Calculated properties

Formula & Case & Theory & l$_{av}$(Cu), domain interior [Å] & Average bond length of Cu at the domain wall [Å] & Cu mean bond length (moving domain wall, transition state) [Å] \\
\hline
wurtzite CuBr, 180° domain wall, (11$\bar{2}$0) wall plane & armchair boundary between domains of opposite polarity & r2SCAN+rVV10 & 2.432 & 2.490 & 2.470 \\
wurtzite CuI, 180° domain wall, (31$\bar{4}$0) wall plane & stepped IDB* (a kink each 3½ cells), propagating through movement of those kinks, under +3% c-plane biaxial strain & r2SCAN+rVV10 & 2.623 & 2.638 & 2.630 \\